{"formula": "methylated amorphous SiO2 (a model of SiOCH), with 2.8 Si-CH3 and 1.4 OH per nm²", "case": "WF6 adsorbed, 1.45 nm² cell", "xc": "transition-state theory on optB88-vdW//r2SCAN+rVV10", "remark": "not checked against measurements; one patch of a glass that a learned potential made; the slab may have a lower form", "molecular desorption activation energy from the local Arrhenius slope at 250 °C [eV]": 0.50, "150 °C rate constant for desorption as the intact molecule, as log10(k/s⁻¹)": 9.6, "250 °C rate constant for desorption as the intact molecule, as log10(k/s⁻¹)": 10.8, "350 °C rate constant for desorption as the intact molecule, as log10(k/s⁻¹)": 11.5, "450 °C rate constant for desorption as the intact molecule, as log10(k/s⁻¹)": 12.0}
{"formula": "amorphous TiO2 with 4.1×10¹⁴ OH/cm²", "case": "RuO4 adsorbed, 1.46 nm² cell", "xc": "transition-state theory on ωB97M-V//r2SCAN+rVV10", "remark": "not checked against measurements; one patch of a glass that a learned potential made", "molecular desorption activation energy from the local Arrhenius slope at 250 °C [eV]": 0.48, "150 °C rate constant for desorption as the intact molecule, as log10(k/s⁻¹)": 10.5, "250 °C rate constant for desorption as the intact molecule, as log10(k/s⁻¹)": 11.6, "350 °C rate constant for desorption as the intact molecule, as log10(k/s⁻¹)": 12.3, "450 °C rate constant for desorption as the intact molecule, as log10(k/s⁻¹)": 12.8}
{"formula": "bare ruthenium(0001)", "case": "HfCl4 adsorbed on a full inhibitor layer of isopropanol (bound by iPrOH → C3H7O* + ½ H2; 3.8 per nm²), less one molecule per cell,, 1.57 nm² cell", "xc": "transition-state theory on optB88-vdW//r2SCAN+rVV10", "remark": "not checked against measurements; the inhibitors move aside, over an unknown barrier; with estimated vibrations", "molecular desorption activation energy from the local Arrhenius slope at 250 °C [eV]": 2.90, "150 °C rate constant for desorption as the intact molecule, as log10(k/s⁻¹)": -17.6, "250 °C rate constant for desorption as the intact molecule, as log10(k/s⁻¹)": -11.0, "350 °C rate constant for desorption as the intact molecule, as log10(k/s⁻¹)": -6.5}
{"formula": "bare tungsten(110)", "case": "MoCl5 adsorbed on a full inhibitor layer of methanethiol (bound by MeSH → CH3S* + ½ H2; 8.1 per nm²), 1.48 nm² cell", "xc": "transition-state theory on rev-vdW-DF2//r2SCAN+rVV10", "remark": "not checked against measurements; each molecule is taken to wait as the bound ion; the adsorbed precursor is ionized, so this holds only at about one per cell; with estimated vibrations", "molecular desorption activation energy from the local Arrhenius slope at 400 °C [eV]": 1.71, "250 °C rate constant for desorption as the intact molecule, as log10(k/s⁻¹)": 0.3, "400 °C rate constant for desorption as the intact molecule, as log10(k/s⁻¹)": 4.0, "550 °C rate constant for desorption as the intact molecule, as log10(k/s⁻¹)": 6.4}
{"formula": "TiN(111), with a full layer of O in the places of the next N, and H on one O in three", "case": "Hf(NO3)4 adsorbed, 0.93 nm² cell", "xc": "transition-state theory on r2SCAN+rVV10", "remark": "not checked against measurements; includes a rearrangement of the surface", "molecular desorption activation energy from the local Arrhenius slope at 250 °C [eV]": 1.88, "log10 of the prefactor of molecular desorption in s⁻¹ at 250 °C": 20.2, "150 °C rate constant for desorption as the intact molecule, as log10(k/s⁻¹)": -2.1, "250 °C rate constant for desorption as the intact molecule, as log10(k/s⁻¹)": 2.2, "350 °C rate constant for desorption as the intact molecule, as log10(k/s⁻¹)": 5.0, "450 °C rate constant for desorption as the intact molecule, as log10(k/s⁻¹)": 7.1}
{"formula": "bare molybdenum(110)", "case": "MoCl5 adsorbed on a full inhibitor layer of benzaldehyde (bound by benzaldehyde → C7H5O* + ½ H2; 2.0 per nm²), 1.54 nm² cell", "xc": "transition-state theory on optB88-vdW//r2SCAN+rVV10", "remark": "not checked against measurements; with estimated vibrations", "molecular desorption activation energy from the local Arrhenius slope at 400 °C [eV]": 2.29, "250 °C rate constant for desorption as the intact molecule, as log10(k/s⁻¹)": -4.1, "400 °C rate constant for desorption as the intact molecule, as log10(k/s⁻¹)": 0.9, "550 °C rate constant for desorption as the intact molecule, as log10(k/s⁻¹)": 4.0}
{"formula": "amorphous Si3N4 surface with 4.3 NH2 nm⁻² and 4.3 NH nm⁻²", "case": "MoCl5 adsorbed on a full inhibitor layer of CF3COOH (bound by CF3COOH + NH2* → C2O2F3* + NH3; 3.4 per nm²), less one molecule per cell,, 1.16 nm² cell", "xc": "transition-state theory on r2SCAN+rVV10", "remark": "not checked against measurements; one patch of a glass that a learned potential made; the slab has a lower form; with estimated vibrations", "molecular desorption activation energy from the local Arrhenius slope at 400 °C [eV]": 1.11, "log10 of the prefactor of molecular desorption in s⁻¹ at 400 °C": 18.1, "250 °C rate constant for desorption as the intact molecule, as log10(k/s⁻¹)": 7.4, "400 °C rate constant for desorption as the intact molecule, as log10(k/s⁻¹)": 9.8, "550 °C rate constant for desorption as the intact molecule, as log10(k/s⁻¹)": 11.3}
{"formula": "amorphous Al2O3 with 7.2×10¹⁴ OH/cm²", "case": "HfCl4 adsorbed on a full inhibitor layer of aniline (bound by aniline + OH* → C6H6N* + H2O; 4.5 per nm²), less one molecule per cell,, 1.11 nm² cell", "xc": "transition-state theory on optB88-vdW//r2SCAN+rVV10", "remark": "not checked against measurements; one patch of a glass that a learned potential made; the slab has a lower form; with estimated vibrations", "molecular desorption activation energy from the local Arrhenius slope at 250 °C [eV]": 1.28, "150 °C rate constant for desorption as the intact molecule, as log10(k/s⁻¹)": 1.8, "250 °C rate constant for desorption as the intact molecule, as log10(k/s⁻¹)": 4.7, "350 °C rate constant for desorption as the intact molecule, as log10(k/s⁻¹)": 6.7}
{"formula": "amorphous HfO2 with 6.7×10¹⁴ OH/cm²", "case": "HfI4 adsorbed on a full inhibitor layer of acetic acid (bound by AcOH + OH* → C2H3O2* + H2O; 6.7 per nm²), 1.19 nm² cell", "xc": "transition-state theory on r2SCAN+rVV10", "remark": "not checked against measurements; one patch of a glass that a learned potential made; with estimated vibrations", "molecular desorption activation energy from the local Arrhenius slope at 250 °C [eV]": 1.61, "log10 of the prefactor of molecular desorption in s⁻¹ at 250 °C": 19.2, "150 °C rate constant for desorption as the intact molecule, as log10(k/s⁻¹)": 0.1, "250 °C rate constant for desorption as the intact molecule, as log10(k/s⁻¹)": 3.7, "350 °C rate constant for desorption as the intact molecule, as log10(k/s⁻¹)": 6.2}
{"formula": "hydroxylated (-111) surface of monoclinic ZrO2, with 4.5 bridging OH groups per nm²", "case": "tricarbonyl(trimethylenemethane)ruthenium adsorbed on a full inhibitor layer of acetic acid (bound by AcOH + OH* → C2H3O2* + H2O; 4.5 per nm²), 1.33 nm² cell", "xc": "transition-state theory on r2SCAN+rVV10", "remark": "not checked against measurements; with estimated vibrations", "molecular desorption activation energy from the local Arrhenius slope at 250 °C [eV]": 0.71, "log10 of the prefactor of molecular desorption in s⁻¹ at 250 °C": 17.8, "150 °C rate constant for desorption as the intact molecule, as log10(k/s⁻¹)": 9.3, "250 °C rate constant for desorption as the intact molecule, as log10(k/s⁻¹)": 11.0, "350 °C rate constant for desorption as the intact molecule, as log10(k/s⁻¹)": 12.0}
{"formula": "bare copper(111)", "case": "MoOCl4 adsorbed, 0.88 nm² cell", "xc": "transition-state theory on rev-vdW-DF2//r2SCAN+rVV10", "remark": "this method missed its lab check on desorption", "molecular desorption activation energy from the local Arrhenius slope at 250 °C [eV]": 2.08, "150 °C rate constant for desorption as the intact molecule, as log10(k/s⁻¹)": -7.8, "250 °C rate constant for desorption as the intact molecule, as log10(k/s⁻¹)": -3.0, "350 °C rate constant for desorption as the intact molecule, as log10(k/s⁻¹)": 0.2, "450 °C rate constant for desorption as the intact molecule, as log10(k/s⁻¹)": 2.5}